First-principles data

1. Ru2Mn2ScLuSi2Ge2 in P2, superlattice, 2/2 stacking: DFT (r2SCAN) Si–neighbour distance averaged over the 5 closest atoms 2.398 angstrom, Ge–neighbour distance averaged over the 5 closest atoms 2.427 angstrom